Computed values

Formula, Case, Theory, Remark, Result
"hydroxylated monoclinic HfO2(-111) surface (2.3 terminal OH/nm², 2.3 bridging OH/nm²)", "P atom (bonded to 3 O and C) of intact adsorbed BuPO3H2, coverage 0.76 per nm²", r²SCAN ΔSCF on r²SCAN+rVV10 geometries, "not checked against measurements; at best metastable, as a reacted form is lower", core-level P 2p3/2 binding-energy shift (relative to P bonded to 3 O and C in gaseous BuPO3H2) -0.72 eV; initial-state part of the P 2p3/2 shift (relative to P bonded to 3 O and C in gaseous BuPO3H2) 0.52 eV; final-state (screening) part of the P 2p3/2 shift (relative to P bonded to 3 O and C in gaseous BuPO3H2) -1.24 eV
non-crystalline Al2O3 carrying 7.2 OH per nm² of surface, "P atom (in Cl2P; bonded to 2 Cl, and to O of the surface) of reacted PCl3 (split into Cl2P (on O) and HCl (with H from the slab, with no bond to the surface)), coverage 0.90 per nm²", HSE06 ΔSCF on r²SCAN+rVV10 geometries, "not checked against measurements; one small patch, and a learned potential made the glass; the surface is metastable, as it has a lower form; other products may be lower", "P 2p3/2 XPS peak shift in binding energy, referenced to P with 3 bonded Cl neighbours in PCl3 vapour -1.78 eV"
pristine Ru(0001), "P atom (bonded to 3 Ru of the surface) of reacted PCl3 (split into P (on Ru) and 3 × Cl (on Ru)), coverage 0.99 per nm²", PBEsol ΔSCF on r²SCAN+rVV10 geometries, not checked against measurements; other products may be lower, "ΔBE(P 2p3/2) vs. P bonded to 3 Cl in gas-phase PCl3, after adding the work function Φ of the adsorbate-free surface -6.17 eV"
Ir(111) surface with a 1/4 ML (2×2) oxygen overlayer in fcc hollow sites, "P atom (in Cl2P; bonded to 2 Cl, and to O and Ir of the surface) of reacted PCl3 (split into Cl2P (on Ir and O) and Cl (on Ir)), coverage 0.98 per nm²", r²SCAN ΔSCF on r²SCAN+rVV10 geometries, not checked against measurements; other products may be lower, "ΔBE(P 2p3/2) vs. P bonded to 3 Cl in gas-phase PCl3, after adding the work function Φ of the adsorbate-free surface -2.23 eV; initial-state contribution to ΔCEBE(P 2p3/2) w.r.t. P bonded to 3 Cl in an isolated PCl3 molecule, with the work function φ of the adsorbate-free slab added 0.78 eV; screening contribution to the P 2p3/2 binding energy shift with respect to P bound to 3 Cl in gaseous PCl3, with the work function of the adsorbate-free surface added -3.01 eV"